First-principles data

* Ba2S (No. 164): DFT (r2SCAN) ΔHf -1.53 eV per atom
* CuPdO2 (Pmmm): DFT (r2SCAN) rigidity modulus 29 GPa, E-modulus 82 GPa
* Mg15ZnS16 (No. 111): DD-r²SCANH with spin-orbit coupling calculated band-gap energy 5.52 eV
* Ga2SbP (No. 122): HSE06 with spin-orbit coupling offset of the lowest direct bandgap above the fundamental bandgap (HSE06 hybrid functional with spin–orbit interaction) 0.09 eV, Eg(HSE06) − Eg(HSE06+SOC) 0.11 eV
* MgTa6S3 (No. 139): r²SCAN+rVV10 volume per atom 17.7 Å³ per atom
* InMoO2 (No. 11): r²SCAN+rVV10 ΔHf -1.53 eV per atom
* BaCaPd4Si4 (Pmma): DFT (r2SCAN) volume per atom 19.1 Å³ per atom
* KCr2Te4 (No. 59): r²SCAN+rVV10 (remark: the magnetic order is undecided) largest atomic magnetic moment 3.06 μB, net magnetization 0.29 T, magnitude of the spin polarization at the Fermi level 42 %, energy of the lowest non-ferromagnetic order relative to the ferromagnetic state 0.0 meV per magnetic atom
* LiAu5 (P6/mmm): DFT (r2SCAN) rigidity modulus 28 GPa, E-modulus 77 GPa
* KHf4Ta2Sb3S18 (C2/m): DFT (r2SCAN) volume per atom 29.7 Å³ per atom
* GdBe2Ge2 (I4/mmm), (103) surface: DFT (r2SCAN) γ_surf 0.65 J/m^2
* Zn5Ga16Si3As24 (No. 3): DFT (r2SCAN) rigidity modulus 40 GPa, E-modulus 100 GPa
* BiGaO3 (No. 99): hybrid DFT (HSE06) calculated band-gap energy 2.96 eV
* MgZn2Cl6 (No. 162): r²SCAN+rVV10 magnetic moment per atom 0.00 μB per atom
* Li24CuZn7P4 (No. 156): DFT (r2SCAN) volume per atom 13.9 Å³ per atom
* rhombohedral LaAlO3, (10-14)-oriented surface, slab: large: the study of adsorption in HSE06+D4 (starting from r²SCAN's structures) ΔE_ads(OH) at the HSE06-D4 level 1.11 eV
* Hf2SnC MAX phase: DFT (r2SCAN) ΔHf -0.83 eV per atom
* CuBi2Sb2 (R-3m): r²SCAN+D4 volume per atom 27.8 Å³ per atom
* GaAl3Sb2As2 (No. 5): r²SCAN+rVV10 ΔHf -0.38 eV per atom
* HfS2 (No. 164), neutral vacancy on the sulfur sublattice (V_S): DFT (r2SCAN) ΔM_tot per vacancy 0.00 μB
* BaSiP2 (No. 122): DFT (r2SCAN) volume per atom 24.7 Å³ per atom
* Ag7PSe6 (P213): hybrid DFT (HSE06) calculated band-gap energy 1.36 eV
* Cs2Mg2Se2S (No. 139): hybrid DFT (HSE06) calculated smallest direct gap 2.89 eV, calculated Eg (with SOC) 2.50 eV, theoretical density 3.96 g/cm³, signed distance to the hull of all other phases (positive above) 167 meV atom⁻¹
* KTlZn2(BO3)2 (P-1): DFT (r2SCAN) theoretical density 4.50 g/cm³, signed distance to the hull of all other phases (positive above) 64 meV atom⁻¹, cohesive energy Ec 4.91 eV per atom